Formula  Symmetry  Case  Functional  Result
calcium nickel germanide (Ca2NiGe2)  C2/m, No. 12  (20-1)-oriented surface  the study of adsorption in HSE06+D4 (starting from r2SCAN's structures)  ΔE_ads of H (HSE06-D4) -0.32 eV; CO adsorption energy (HSE06+D4) -1.27 eV; E_ads(H) − E_ads(CO) (HSE06+D4) 0.95 eV
intermetallic LiRh2Bi(110) surface  Fm-3m, No. 225  -  the study of adsorption in HSE06+D4 (starting from r2SCAN's structures)  ΔE_ads of H (HSE06-D4) -1.08 eV; CO adsorption energy (HSE06+D4) -2.58 eV; E_ads(H) − E_ads(CO) (HSE06+D4) 1.50 eV
lead titanium oxide (Pb2Ti3O8)  C2/m, No. 12  (100)-oriented surface  the study of adsorption in HSE06+D4 (starting from r2SCAN's structures)  ΔE_ads of H (HSE06-D4) 0.36 eV
LaIr2B2C(112) surface  I4/mmm, No. 139  -  the study of adsorption in HSE06+D4 (starting from r2SCAN's structures)  ΔE_ads of H (HSE06-D4) -1.18 eV; ΔE_ads of S (HSE06-D4) -2.82 eV; E_ads(H) − E_ads(S) (HSE06+D4) 1.64 eV
hafnium copper arsenide (Hf2CuAs)  P21/m, No. 11  (111)-oriented surface  the study of adsorption in HSE06+D4 (starting from r2SCAN's structures)  ΔE_ads of H (HSE06-D4) -1.12 eV
intermetallic TiV4W(100) surface  F-43m, No. 216  -  the study of adsorption in HSE06+D4 (starting from r2SCAN's structures)  ΔE_ads of H (HSE06-D4) -1.42 eV
titanium nitride (Ti2N)  P4/nmm, No. 129  (001)-oriented surface  the study of adsorption in HSE06+D4 (starting from r2SCAN's structures)  ΔE_ads of H (HSE06-D4) -1.04 eV; OH adsorption energy (HSE06+D4) -2.01 eV; E_ads(H) − E_ads(OH) (HSE06+D4) 0.97 eV
titanium tin sulfide (TiSnS3)  Pnma, No. 62  (001)-oriented surface, slab: large  the study of adsorption in HSE06+D4 (starting from r2SCAN+rVV10's structures)  ΔE_ads of H (HSE06-D4) 0.17 eV
intermetallic PdAg6(10-17) surface  R-3m, No. 166  -  the study of adsorption in HSE06+D4 (starting from r2SCAN's structures)  ΔE_ads of H (HSE06-D4) -0.27 eV; CO adsorption energy (HSE06+D4) -1.43 eV; E_ads(H) − E_ads(CO) (HSE06+D4) 1.15 eV
titanium niobium carbide (Ti2Nb2C3)  R-3m, No. 166  (0001)-oriented surface  the study of adsorption in HSE06+D4 (starting from r2SCAN's structures)  ΔE_ads of H (HSE06-D4) -1.62 eV
AuAsTe  C2/m  (100) surface  the study of adsorption in HSE06+D4 (starting from r2SCAN+rVV10's structures)  ΔE_ads of H (HSE06-D4) 0.39 eV
intermetallic Y2NiZn(110) surface  Fm-3m, No. 225  -  the study of adsorption in HSE06+D4 (starting from r2SCAN's structures)  ΔE_ads of H (HSE06-D4) -0.97 eV; CH3 adsorption energy (HSE06+D4) -0.28 eV; E_ads(H) − E_ads(CH3) (HSE06+D4) -0.69 eV